Simulation summary

(001)-oriented CaBi2 surface (#63), 9.1 Å thick film
functional: DFT (PBEsol)
work function: 3.61 eV

(11-20)-oriented Si2CGe surface (#160), 5.3 Å thick film
functional: DFT (PBE)
work function: 4.99 eV

rock-salt TiN (Fm-3m), (001) surface, 10.5 Å film
functional: WC
work function: 2.92 eV
observed: TiN (Fm-3m): work function 4.7 eV

CoNiSi2 (Pmm2), (110) surface, 6.6 Å film
functional: DFT (LDA)
work function: 5.04 eV

(100)-oriented LuNi2B2C surface (#139), 6.9 Å thick film
functional: DFT (LDA)
work function: 4.55 eV

HfTa2Si6 (C222), (001) surface, 19.9 Å film
functional: DFT (r2SCAN)
work function: 4.14 eV

(11-20)-oriented Li2Si surface (#166), 6.5 Å thick film
functional: DFT (LDA)
work function: 3.71 eV

Pd4Se (P-421c), (001) surface, 11.3 Å film
functional: DFT (PBE)
work function: 4.73 eV

(10-10)-oriented CoAu3Cu2Sn6 surface (#164), 10.8 Å thick film
functional: DFT (r2SCAN)
work function: 4.38 eV

(100)-oriented ZrCuSiP surface (#129), 7.1 Å thick film
functional: DFT (PBEsol)
work function: 4.73 eV

Fe3Co2Ni (Cmmm), (100) surface, 5.7 Å film
functional: DFT (PBEsol)
work function: 4.92 eV

(101)-oriented Ni2B surface (#140), 6.4 Å thick film
functional: vdW-DF2
work function: 4.92 eV

Pt2Ni (P-3m1), (0001) surface, 12.9 Å film
functional: WC
work function: 5.47 eV

(10-10)-oriented Ni2P surface (#189), 20.1 Å thick film
functional: DFT (PBEsol)
work function: 5.04 eV

PtNiSi2 (Pmc21), (010) surface, 17.4 Å film
functional: r2SCAN+rVV10
work function: 4.77 eV

InPN2 (#156), two-dimensional structure, 3-layer slab
functional: PBE+D3(BJ)
remark: doubtful
work function: 4.14 eV